DFT results

compound & system & functional & remark & Schottky barrier for electrons Φ$_{Bn}$ (P away from the contact) [eV] & electron Schottky barrier height with polarization pointing toward the interface [eV] & p-type SBH (polarization away from the interface) [eV] & hole barrier height for polarization directed toward the interface [eV] \\
\hline
short-circuited WN(0001)/Al$_{0.67}$Sc$_{0.33}$N(0001)/WN(0001) capacitor with a wurtzite film and N-terminated electrodes & t = 8 cation layers, ordered zigzag chains of minority cations, WN (NiAs type) strained to film, monodomain, abrupt interfaces & RPBE on r2SCAN+rVV10 geometries & the same calculation in HSE06 missed its lab check; an electrode reconstructed; a band edge is near the Fermi level in r2SCAN+rVV10, so carriers may spill into the film & 2.39 & 2.74 & 0.61 & 0.26 \\
T-phase (P4mm) BaTiO$_3$ (001) layer between two grounded Au (001) contacts & 16 cation planes thick, ending in TiO2 below and BaO above, fcc Au strained to fit the film, abrupt single-domain model, polarized toward the top interface & TASK on r2SCAN+rVV10 geometries & the same calculation in HSE06 missed its lab check; sensitive to the k-mesh; a band edge is near the Fermi level in r2SCAN+rVV10, so carriers may spill into the film & 0.34 & 0.48 & 2.29 & 2.14 \\
short-circuited TiB$_2$(0001)/GaN(0001)/TiB$_2$(0001) capacitor with a wurtzite film and B-terminated electrodes & idealized single-domain stack with sharp interfaces, film of 8 cation planes, its in-plane lattice imposed on TiB$_2$ (AlB$_2$ prototype) & RPBE on r2SCAN+rVV10 geometries & the same calculation in HSE06 missed its lab check; the electrode is strained by up to 5.2%; carriers spilled into the film in r2SCAN+rVV10, so barriers and fields reflect a pinned band edge, not the interface; in GaN, electron barriers came out too high and hole barriers too low & -0.18 & 1.18 & 2.16 & 0.80 \\
a shorted capacitor of tetragonal (P4mm) KNbO3 (001) between Ag(001) electrodes & 16 cation planes thick, ending in NbO2 below and KO above, fcc Ag strained to fit the film, abrupt single-domain model, polarized toward the top interface & PBEsol with a finer k-mesh on r2SCAN+rVV10 geometries & the same calculation in HSE06 missed its lab check; sensitive to the k-mesh; carriers spilled into the film in r2SCAN+rVV10, so barriers and fields reflect a pinned band edge, not the interface & -0.48 & 0.67 & 2.04 & 0.88 \\
ferroelectric o-phase (Pca21) HfO$_2$ (001) layer between two grounded Ag (111) contacts & thickness 8 cation planes, fcc-Ag strained in plane to the ferroelectric, atomically sharp interfaces, monodomain, polarization with respect to the cubic fluorite phase & r2SCAN+rVV10 & the same calculation in HSE06 missed its lab check & 2.62 & 2.27 & 2.33 & 2.68 \\
orthorhombic (Pca2_1) Hf$_{0.5}$Zr$_{0.5}$O$_2$(001) ferroelectric capacitor with N-terminated VN(111) electrodes at zero bias & 8-cation-layer ordered-alloy film, NaCl-type VN coherently strained to it, single domain, atomically abrupt interfaces, cubic fluorite as the polarization reference & RPBE on r2SCAN+rVV10 geometries & the same calculation in HSE06 missed its lab check; an electrode reconstructed; sensitive to spin & 1.76 & 2.72 & 2.46 & 1.50 \\
wurtzite GaN(0001) slab between two MoSi$_2$(110) contacts held at equal potential & 8 cation planes thick, tetragonal MoSi2 strained to fit the film, single domain & PBEsol on r2SCAN+rVV10 geometries & the same calculation in HSE06 missed its lab check; the electrode is strained by up to 5.8%; an electrode reconstructed; an interface reacted; in GaN, electron barriers came out too high and hole barriers too low & 0.49 & 1.07 & 1.40 & 0.83 \\
a shorted capacitor of wurtzite Al0.67Sc0.33N (0001) between Al(111) electrodes & 8 cation planes thick, ordered alloy with zigzag chains of the rarer cation, fcc Al strained to fit the film, abrupt single-domain model, with 1 N removed and 1 O added for each outermost cation at its top interface, polarized toward the top interface & HSE06 band edges on the r2SCAN+rVV10 line-up & this method missed its lab check; an electrode reconstructed; carriers spilled into the film in r2SCAN+rVV10, so barriers and fields reflect a pinned band edge, not the interface & 1.04 & -0.14 & 2.88 & 4.06 \\
orthorhombic (Pca2_1) Hf$_{0.5}$Zr$_{0.5}$O$_2$(001) ferroelectric capacitor with Ti-terminated TiN(111) electrodes at zero bias & 8 cation planes thick, ordered alloy, rock-salt TiN strained to fit the film, abrupt single-domain model, polarization counted from cubic fluorite, with 1 O removed for each outermost cation at its top interface, polarized away from the top interface & HSE06 band edges on the r2SCAN+rVV10 line-up & this method missed its lab check; the film became distorted at an interface & 1.52 & 0.94 & 4.22 & 4.80 \\
shorted parallel-plate capacitor made of (0001)-oriented WZ GaN and (111)-oriented, silicon-terminated CoSi$_2$ electrodes & monodomain film of 8 cation layers, CoSi$_2$ in the fluorite structure strained to match it, abrupt interfaces & PBEsol with a finer k-mesh on r2SCAN+rVV10 geometries & the same calculation in HSE06 missed its lab check; an electrode reconstructed; a band edge is near the Fermi level in r2SCAN+rVV10, so carriers may spill into the film; in GaN, electron barriers came out too high and hole barriers too low & -0.04 & 0.80 & 1.93 & 1.08 \\
shorted parallel-plate capacitor made of (0001)-oriented WZ Al$_{0.67}$Sc$_{0.33}$N and (001)-oriented, cobalt-terminated CoAl electrodes & t = 8 cation layers, ordered zigzag chains of minority cations, CoAl (CsCl type) strained to film, monodomain, abrupt interfaces & r2SCAN+rVV10 & the same calculation in HSE06 missed its lab check; sensitive to spin & 1.64 & 0.40 & 1.35 & 2.59 \\
short-circuited metal-insulator-metal stack (metal: Pd(111), insulator: wurtzite Al$_{0.67}$Sc$_{0.33}$N(0001)) & 8 cation monolayers, chemically ordered with zigzag rows of the minor cation, single-domain state, abrupt contacts to fcc Pd strained onto the film & r2SCAN+rVV10 & the same calculation in HSE06 missed its lab check & 2.03 & 1.76 & 1.19 & 1.46 \\
a shorted capacitor of wurtzite AlN (0001) between C-ended TaC(111) electrodes & 8 cation planes thick, rock-salt TaC strained to fit the film, abrupt single-domain model & PBEsol with a finer k-mesh on r2SCAN+rVV10 geometries & the same calculation in HSE06 missed its lab check & 1.29 & 2.87 & 2.98 & 1.39 \\
a shorted capacitor of polar (Pca21) Hf0.5Zr0.5O2 (111) between Ru(0001) electrodes & 6 cation planes thick, ordered alloy, hcp Ru strained to fit the film, abrupt single-domain model, polarization counted from cubic fluorite, with Al in place of all the outermost cations and 1/2 O removed for each outermost cation at its top interface, polarized toward the top interface & HSE06 band edges on the r2SCAN+rVV10 line-up & this method missed its lab check & 2.22 & 2.23 & 3.55 & 3.54 \\
a shorted capacitor of polar (Pca21) Hf0.5Zr0.5O2 (001) between Mo(110) electrodes & 8 cation planes thick, ordered alloy, bcc Mo strained to fit the film, abrupt single-domain model, polarization counted from cubic fluorite, with 1/2 H added for each outermost cation at its top interface, polarized away from the top interface & TASK on r2SCAN+rVV10 geometries & the same calculation in HSE06 missed its lab check & 1.86 & 1.72 & 3.47 & 3.61 \\
P4mm PbTiO$_3$(001) slab between two SrO-terminated SrRuO$_3$(001) electrodes held at the same potential & 17 cation planes thick, ending in TiO2, cubic perovskite SrRuO3 strained to fit the film, abrupt single-domain model, with Al in place of all the outermost cations at its top interface, polarized toward the top interface & TASK on r2SCAN+rVV10 geometries & the same calculation in HSE06 missed its lab check; carriers spilled into the film in r2SCAN+rVV10, so barriers and fields reflect a pinned band edge, not the interface & 2.45 & 1.31 & 0.07 & 1.21 \\
a shorted capacitor of wurtzite Al0.67Sc0.33N (0001) between Ti-ended TiN(111) electrodes & 8 cation planes thick, ordered alloy with zigzag chains of the rarer cation, rock-salt TiN strained to fit the film, abrupt single-domain model, with 2/3 N added for each outermost cation at its top interface, polarized toward the top interface & PBEsol with a finer k-mesh on r2SCAN+rVV10 geometries & the same calculation in HSE06 missed its lab check; the electrode is strained by up to 5.6% & 0.44 & 1.47 & 2.41 & 1.38 \\
orthorhombic (Pca2_1) Hf$_{0.5}$Zr$_{0.5}$O$_2$(001) ferroelectric capacitor with Ta-terminated TaC(111) electrodes at zero bias & 8-cation-layer ordered-alloy film, NaCl-type TaC coherently strained to it, single domain, atomically abrupt interfaces, cubic fluorite as the polarization reference & PBEsol with a finer k-mesh on r2SCAN+rVV10 geometries & the same calculation in HSE06 missed its lab check & 0.90 & 1.43 & 3.16 & 2.63 \\
capacitor stack at 0 V (film: wurtzite AlN (0001), both electrodes: Co (0001)) & 8 cation planes thick, hcp Co strained to fit the film, abrupt single-domain model & PBEsol on r2SCAN+rVV10 geometries & the same calculation in HSE06 missed its lab check; an electrode reconstructed & 2.44 & 2.53 & 1.78 & 1.69 \\
shorted parallel-plate capacitor made of (0001)-oriented WZ Al$_{0.67}$Sc$_{0.33}$N and (111)-oriented, nitrogen-terminated HfN electrodes & 8-cation-layer film, minority cations ordered in zigzag chains, NaCl-type HfN electrodes strained to the film's lattice, monodomain, sharp interfaces & PBEsol in Quantum ESPRESSO on r2SCAN+rVV10 geometries & the same calculation in HSE06 missed its lab check; an electrode reconstructed & 1.65 & 0.92 & 1.00 & 1.73 \\
a shorted capacitor of wurtzite Al0.67Sc0.33N (0001) between SrO-ended SrMoO3(001) electrodes & 8 cation planes thick, ordered alloy with zigzag chains of the rarer cation, cubic perovskite SrMoO3 strained to fit the film, abrupt single-domain model & LDA on r2SCAN+rVV10 geometries & the same calculation in HSE06 missed its lab check; an electrode reconstructed; sensitive to spin; carriers spilled into the film in r2SCAN+rVV10, so barriers and fields reflect a pinned band edge, not the interface & 1.51 & -0.84 & 0.22 & 2.57 \\
capacitor stack at 0 V (film: wurtzite AlN (0001), both electrodes: Hf (0001)) & 8 cation planes thick, hcp Hf strained to fit the film, single domain & TASK on r2SCAN+rVV10 geometries & the same calculation in HSE06 missed its lab check; an interface reacted & 3.13 & 3.57 & 2.89 & 2.45 \\
shorted parallel-plate capacitor made of (0001)-oriented WZ GaN and (111)-oriented, nitrogen-terminated TiN electrodes & 8 cation layers thick, rock-salt TiN strained to match the film, abrupt interfaces, single domain & RPBE on r2SCAN+rVV10 geometries & the same calculation in HSE06 missed its lab check; the electrode is strained by up to 6.6%; an electrode reconstructed; sensitive to the k-mesh; in GaN, electron barriers came out too high and hole barriers too low & 0.95 & 0.85 & 1.09 & 1.19 \\
a shorted capacitor of wurtzite Ga0.67Sc0.33N (0001) between N-ended NbN(111) electrodes & 8 cation planes thick, ordered alloy with zigzag chains of the rarer cation, rock-salt NbN strained to fit the film, abrupt single-domain model & PBEsol with a finer k-mesh on r2SCAN+rVV10 geometries & the same calculation in HSE06 missed its lab check; the electrode is strained by up to 6.2%; an electrode reconstructed & 1.73 & 1.21 & 1.29 & 1.81 \\
polar o-phase (Pca21) Hf$_{0.5}$Zr$_{0.5}$O$_2$(001) with CoAl(110) top and bottom contacts shorted together & film thickness 8 cation planes, chemically ordered alloy, CsCl-structured CoAl strained in-plane to match the film, atomically sharp interfaces, single-domain state, P measured from cubic fluorite & PBEsol with a finer k-mesh on r2SCAN+rVV10 geometries & the same calculation in HSE06 missed its lab check; the electrode is strained by up to 6.9%; sensitive to spin & 1.17 & 1.94 & 2.89 & 2.12 \\
P4mm BaTiO$_3$(001) slab between two RuO$_2$-terminated SrRuO$_3$(001) electrodes held at the same potential & 17 cation planes thick, ending in BaO, cubic perovskite SrRuO3 strained to fit the film, abrupt single-domain model, with Ca in place of all the outermost cations at its top interface, polarized toward the top interface & HSE06 band edges on the r2SCAN+rVV10 line-up & this method missed its lab check; sensitive to spin & 1.50 & 0.75 & 1.82 & 2.57 \\
shorted parallel-plate capacitor made of (0001)-oriented WZ Ga$_{0.67}$Sc$_{0.33}$N and (111)-oriented, titanium-terminated TiN electrodes & thickness: 8 cation planes, alloy ordering: zigzag chains of the minority cation, electrodes: B1 TiN strained to the film, domain state: single & PBEsol with a finer k-mesh on r2SCAN+rVV10 geometries & the same calculation in HSE06 missed its lab check; an interface reacted & 1.13 & 0.46 & 1.87 & 2.55 \\
ferroelectric o-phase (Pca21) Hf$_{0.5}$Zr$_{0.5}$O$_2$ (001) layer between two grounded W (110) contacts & bcc tungsten constrained to the film's in-plane cell, ordered alloy 8 cationic layers thick, one domain, sharp interfaces, 1/2 surplus fluorine per outer-layer cation on the top-electrode side, polarization defined against cubic fluorite and pointing to that side & PBEsol with a finer k-mesh on r2SCAN+rVV10 geometries & the same calculation in HSE06 missed its lab check & 1.47 & 1.69 & 2.60 & 2.38 \\
MFM capacitor of tetragonal (P4mm) BaTiO$_3$ (001) with its Ni-terminated NiAl(001) top and bottom electrodes shorted & 16 cation planes thick, ending in TiO2 below and BaO above, CsCl-type NiAl strained to fit the film, abrupt single-domain model, polarized toward the top interface, reached by spontaneous reversal from the opposite polarity & PBEsol with a finer k-mesh on r2SCAN+rVV10 geometries & the same calculation in HSE06 missed its lab check; a band edge is near the Fermi level in r2SCAN+rVV10, so carriers may spill into the film & 0.17 & 0.14 & 1.65 & 1.68 \\
shorted MFM capacitor with a Pca21 HfO$_2$(001) ferroelectric layer and LaNiO$_3$(001) electrodes (NiO$_2$ termination) & 8 cation planes thick, cubic perovskite LaNiO3 strained to fit the film, abrupt single-domain model, polarization counted from cubic fluorite & LDA on r2SCAN+rVV10 geometries & the same calculation in HSE06 missed its lab check; the electrode is strained by up to 6.6%; an electrode reconstructed; a band edge is near the Fermi level in r2SCAN+rVV10, so carriers may spill into the film & 4.19 & 4.00 & 0.09 & 0.28 \\
FE ZrO$_2$(001) (Pca2_1) between Si-terminated CoSi$_2$(001) plates with no voltage across them & 8 cation planes in the film, lattice mismatch taken up by straining the CaF2-type CoSi$_2$, sharp-interface monodomain model, polarization relative to the cubic fluorite parent & RPBE on r2SCAN+rVV10 geometries & the same calculation in HSE06 missed its lab check & 1.22 & 1.20 & 2.70 & 2.71 \\
orthorhombic (Pca2_1) Hf$_{0.5}$Zr$_{0.5}$O$_2$(001) ferroelectric capacitor with C-terminated TiC(111) electrodes at zero bias & 8 cation planes thick, ordered alloy, rock-salt TiC strained to fit the film, single domain, polarization counted from cubic fluorite & PBEsol on r2SCAN+rVV10 geometries & the same calculation in HSE06 missed its lab check; an electrode reconstructed; an interface reacted & 1.74 & 1.95 & 2.35 & 2.14 \\